Calculated properties

crystal; system; functional; remark; E_vac − E_CBM [eV]
ordered Sn0.5Ge0.5Se; free-standing 2D crystal, +3.2% uniaxial strain in its plane, at right angles to a shortest lattice vector; PBE; doubtful; 3.38
CdI2; sheet, -3% biaxial strain in its plane; PBEsol+D3; -; 3.49
tin platinum telluride SnPtTe4; free-standing 2D crystal, +1.2% biaxial strain in its plane; RPBE; -; 4.75
Zn2NBr; free-standing 2D crystal, -2% biaxial strain in its plane; PBEsol+SOC; doubtful; 3.57
HfO2; sheet; PBE; doubtful; 3.16
Hf2Se3S; sheet, +0.8% uniaxial strain along a shortest lattice vector; PBE; -; 5.00
SnGeS2Se2; free-standing 2D crystal, -2% uniaxial strain along a shortest lattice vector; WC; -; 5.51
ordered W0.5Mo0.5Te2; free-standing 2D crystal; PW91; -; 3.87